BiSbI6 (R3) | MACE-MPA-0+D3(BJ) (machine-learned potential) | lowest q = 0 optical phonon frequency ν_opt (minus sign if imaginary): 35.29 cm^-1
SnSSe (P3m1, trigonal), neutral H interstitial, 36-atom supercell, referenced to the pure elements | PBE+D3(BJ) | defect formation enthalpy ΔH_f: 0.55 eV